First-principles data

1. CaBe(CO3)2 (P-421m): G0W0@r2SCAN theoretical smallest vertical QP gap minus fundamental QP gap (G₀W₀ without e–h interaction) 0.14 eV
2. Sr2MgP2 (Cmc21): r2SCAN+rVV10 net magnetic moment μ 0.00 μ_B/atom
3. Li2Ti5Se8 (Cm): r2SCAN elastic shear modulus 39 GPa, E 96 GPa
4. LaBi (Fm-3m), reaction: uptake_N2: the RPA on a reaction (on r2SCAN's orbitals) RPA energy released on N2 uptake 0.96 eV per molecule
5. Nb4Mn6AuGa (P-3m1): r2SCAN formation enthalpy -0.12 eV atom⁻¹
6. BaMn3Se4 (Cm): r2SCAN atomic volume 27.1 Å3/atom
7. dialuminum triselenide (R-3c): r2SCAN elastic shear modulus 45 GPa, E 114 GPa
8. Tl2TiO5 (Pnma), (100) surface: r2SCAN surface energy σ 0.93 J m-2
9. NaLi3N (Fd-3m): r2SCAN elastic shear modulus 16 GPa, E 41 GPa
10. TiSn3O5 (P21/c): r2SCAN+rVV10 formation enthalpy -2.05 eV atom⁻¹
11. ZnMn2MoO6 (R3): r2SCAN+U+rVV10 maximum magnetic moment on an individual atom 4.12 Bohr magnetons, J_s 0.00 T, FM stabilisation energy against the most favourable competing order -17 meV per magnetic atom
12. U4Co4ZnAl (P4/m): r2SCAN atomic volume 17.1 Å3/atom
13. NaSrP (P4/nmm): HSE06 theoretical bandgap energy 1.85 eV
14. Ca3MoO5 (C2/m): HSE06 net magnetic moment μ 0.00 μ_B/atom
15. Co2B (I4/mcm), (112) surface: r2SCAN electron work function 4.46 eV
16. La2Be2GaGe (P63mc): r2SCAN density 5.67 g/cm3, formation energy ΔE_cp relative to the most competing phases 97 meV per atom, crystal binding energy relative to isolated atoms 4.23 eV atom⁻¹, electronic density of states at the Fermi level N(E_F) 0.42 per eV per atom
17. Cu2AlS3 (Cc): PBEsol+DMFT at 600 K with a fixed double counting, paramagnetic gap in the paramagnetic DMFT spectral function 0.0 eV, mass enhancement m*/m from DFT+DMFT 1.03, DMFT-calculated electronic heat capacity coefficient per f.u. 7.8 mJ/(mol K²), largest DMFT instantaneous local moment m_inst along the spin quantisation axis 0.45 Bohr magnetons, maximum persistent local magnetic moment along one axis in the paramagnetic state (DMFT) 0.04 Bohr magnetons
18. Co2RhSi (P-3m1): r2SCAN atomic volume 12.3 Å3/atom
19. W3Ni3SiP2 (P-62m): r2SCAN density 12.29 g/cm3, formation energy ΔE_cp relative to the most competing phases 71 meV per atom, crystal binding energy relative to isolated atoms 5.82 eV atom⁻¹, electronic density of states at the Fermi level N(E_F) 0.28 per eV per atom
20. monoclinic thallium gallium selenide, (11-2) surface: r2SCAN+rVV10 (remark: perhaps lowered by a distortion) surface energy σ 0.36 J m-2
21. CaZn2O3 (R-3m): r2SCAN atomic volume 11.0 Å3/atom
22. Bi2O2(SO4) (C2/c): r2SCAN+rVV10 density 7.80 g/cm3, crystal binding energy relative to isolated atoms 4.36 eV atom⁻¹
23. MAX-phase Ti2AlN, (10-11) surface, alternative slab cut: r2SCAN surface energy σ 2.14 J m-2
24. SrNb2O5 (I4/mmm): r2SCAN formation enthalpy -2.98 eV atom⁻¹
25. NaTi2Se3 (P63/mmc), (0001) surface: r2SCAN surface energy σ 0.62 J m-2
26. Cr2ThO4 (I41/a): r2SCAN+U elastic shear modulus 68 GPa, E 181 GPa
27. MnAs2Te4 (R-3m): r2SCAN+rVV10 atomic volume 28.7 Å3/atom
28. GdSbO3 (Pnma): r2SCAN theoretical bandgap energy 0.98 eV
29. CoRh3O6 (R3): r2SCAN+U atomic volume 10.4 Å3/atom
30. YCuAlP (P4/nmm): r2SCAN+rVV10 density 4.86 g/cm3, formation energy ΔE_cp relative to the most competing phases 50 meV per atom, crystal binding energy relative to isolated atoms 4.95 eV atom⁻¹, electronic density of states at the Fermi level N(E_F) 0.18 per eV per atom
31. MoSiC2 (R3m): r2SCAN formation enthalpy 0.15 eV atom⁻¹
32. Fe5Sn (P-3m1): r2SCAN elastic shear modulus 55 GPa, E 147 GPa